Q: What does DFT (r2SCAN) give for monoclinic Sn4O(PO4)2 (No. 14)?
A: The elastic stiffness C11 is 46.7 GPa, the elastic stiffness C12 is 12.0 GPa, the elastic stiffness C13 is 1.8 GPa, the elastic stiffness C22 is 63.3 GPa, the elastic stiffness C23 is 7.8 GPa and the elastic stiffness C33 is 33.1 GPa.